DFT results

transition-state theory on r2SCAN+rVV10 run on a-SiO2 (4.1 OH/nm²), reaction O-[C4H12NSi]* + WCl5 → O-WCl4* + [C4H12NSi]Cl at a full inhibitor layer of bis(dimethylamino)dimethylsilane (bound by SiMe2(NMe2)2 + H* → SiC4H12N* + C2H7N; 2.1 per nm²), less one molecule per cell,, 1.45 nm² periodic slab, gas held at 10 Pa (remark: not checked against measurements; one patch of a glass that a learned potential made; the reference layer relaxed to a lower form; the slab has a lower form; with estimated vibrations) finished: log10 of the net rate per site in s⁻¹, ignoring competing reactions (250 °C) = -13.6, log10 of the net rate per site in s⁻¹, ignoring competing reactions (400 °C) = -10.7, log10 of the net rate per site in s⁻¹, ignoring competing reactions (550 °C) = -8.9
transition-state theory on optB88-vdW//r2SCAN+rVV10 run on bare Ru(0001), reaction HBpin → B(pin)* + H* (HBpin = pinacolborane), 1.01 nm² cell, gas at 10 Pa (remark: r2SCAN+rVV10 missed its lab check on sticking probabilities; a higher saddle may lie on the way; assumes that the H is carried off) finished: log10 of the net rate per site in s⁻¹, ignoring competing reactions (150 °C) = 4.4, log10 of the net rate per site in s⁻¹, ignoring competing reactions (250 °C) = 4.3, log10 of the net rate per site in s⁻¹, ignoring competing reactions (350 °C) = 4.3, log10 of the net rate per site in s⁻¹, ignoring competing reactions (450 °C) = 4.2
transition-state theory on HSE06-D3(BJ)//r2SCAN+rVV10 run on amorphous Si3N4 film surface with NH2 and NH site densities of 4.3 and 4.3 nm⁻², respectively, reaction N-H* + HfCl4 → N-HfCl3* + HCl at a full inhibitor layer of butanoic acid (bound by nPrCOOH + NH2* → C4H7O2* + NH3; 4.3 per nm²), 1.16 nm² periodic slab, gas held at 10 Pa (remark: not checked against measurements; from a constrained structure, not a true saddle; its edge-sharing tetrahedra may be unusually reactive; one patch of a glass that a learned potential made; the slab has a lower form; the true top may be higher; with estimated vibrations) finished: log10 of the net rate per site in s⁻¹, ignoring competing reactions (150 °C) = -4.5, log10 of the net rate per site in s⁻¹, ignoring competing reactions (250 °C) = -3.0, log10 of the net rate per site in s⁻¹, ignoring competing reactions (350 °C) = -2.8
transition-state theory on HSE06-D3(BJ)//r2SCAN+rVV10 run on a-Al2O3 (7.2 OH/nm²), reaction O-[C3H9Si]* + AlMe2(OiPr) → O-AlMe(OiPr)* + [C3H9Si]Me (AlMe2(OiPr) = isopropoxodimethylaluminium) at a full inhibitor layer of (dimethylamino)trimethylsilane (bound by SiMe3(NMe2) + H* → SiC3H9* + C2H7N; 2.7 per nm²), 1.11 nm² periodic slab, gas held at 10 Pa (remark: not checked against measurements; one patch of a glass that a learned potential made; the slab has a lower form; with estimated vibrations) finished: log10 of the net rate per site in s⁻¹, ignoring competing reactions (150 °C) = -9.0, log10 of the net rate per site in s⁻¹, ignoring competing reactions (250 °C) = -8.4, log10 of the net rate per site in s⁻¹, ignoring competing reactions (350 °C) = -8.0